First-principles data

compound  space group  case  theory  remark  result
crystal of GaAs with magnesium doping of 10^19.3 per cm³, thermally annealed at 400 °C following 500 °C growth at anion share 0.2 under hydrogen at 10^−1 bar  -  -  VASP (PBEsol)  -  log10 p (cm^-3) 19.30; log₁₀ of the charge carried by compensating defects in e per cm³ 16.14; solute supersaturation Δμ 0.248 eV
Ta6N2H  P-31m  (21-31)-oriented surface  r²SCAN  -  E_surf 2.50 J/m²
Ni4GeP  Pmc2_1  -  r²SCAN  -  E_form -0.37 eV per atom
ZIF (M = Zn, 2-position = Br, 4,5-positions = H)  -  -  Ours   (rVV10)  -  static permittivity 2.18; ρ 1.41 g/cc; diameter of the largest included sphere (D_i) 10.6 Å
Rh/Ir/Ru(0001) under +1.1% strain  -  -  RPBE with the computational hydrogen electrode  -  ORR overpotential η_ORR 1.19 V; overpotential for H₂ evolution 0.32 V
K2MgBr4  I4/mmm  -  r²SCAN  -  ρ 3.08 g/cc; energy above the convex hull of competing phases 29 meV atom⁻¹; cohesive energy E_c 3.10 eV per atom
CaAlGeH  R-3m  (0001) surface  r2SCAN+rVV10  -  E_surf 0.60 J/m²
SnICl  Pnma  -  r2SCAN+rVV10  -  E_form -0.89 eV per atom
AlIn3Sb4 strained by +1%  -  -  golden rule with model ε(q) on k·p from HSE with spin-orbit coupling, exact exchange interpolated by composition  -  base-10 logarithm of the direct hole Auger coefficient -29.59 cm⁶/s
LiTlSO4  P63  -  DD-r2SCANH with spin-orbit coupling  -  DD-r²SCANH E_g(min. direct) − E_g(fundamental) 0.12 eV
Ge in Si(001) at −3% strain under Sb at Δμ = −0.32 eV  -  -  r²SCAN  -  excess surface free energy per unit area 0.697 J/m²; clearing chemical potential -0.983 eV; chemical-potential margin to the nearest phase boundary 0.66 eV; energy change upon segregation ΔE_seg -0.0436 eV
Li3OI  P6_3/mmc  -  r2SCAN+rVV10  -  E_form -1.66 eV per atom
K2SrBr3Cl  C2  -  r²SCAN  -  volume 31.3 Å³ per atom
Cs2NaGaF6:Cr³⁺  -  -  VASP and PySCF (embedded CASSCF)  -  ²E_g energy level 2.443 eV; energy difference between the ⁴T_2 absorption and emission maxima 0.338 eV; emission transition energy 1.392 eV
GdHoAl6  P-6m2  interstitial H atom (H_i)  r²SCAN  4f moments left out  E_bind (single H interstitial) -0.12 eV; lattice volume expansion due to a single hydrogen interstitial 0.9 Å^3; change in total cell magnetisation on addition of one hydrogen atom 0.00 μ_B
Cu/Pd(100) grown at −2% strain, 405 K and 0.02 ML s⁻¹  -  -  VASP (PBE)  -  terrace migration energy E_m 0.631 eV; step-edge descent barrier 0.490 eV; log10 of the island density in cm⁻² 12.05; uncovered seed fraction at 1 ML 0.561 %; fraction of atoms that exchange places with seed atoms 0.1 %